r2SCAN gives the triclinic ordered CuGa₀.₇₅Al₀.₂₅Se₂(101̄) surface (space group #1) (outermost layer Cu₂Ga₂Se₄, subsurface Cu₂GaAlSe₄, from the bulk band edges) an ionization potential of 5.10 eV.
r2SCAN gives the anti-Ruddlesden–Popper Ca₄As₂O(101) surface (space group #139) (outermost layer CaO, subsurface Ca, from the bulk band edges) an ionization potential of 2.55 eV.
r2SCAN gives the (0001) surface of GaRhO3 (space group R-3) (ending in Ga over 3 O, from the bulk band edges) an ionization potential of 5.69 eV.
r²SCAN+rVV10 predicts that the monoclinic ordered GeSe₁.₅S₀.₅(401̄) surface (space group #8) (outermost layer Se, subsurface Se, from the bulk band edges) has an ionization potential of 5.99 eV.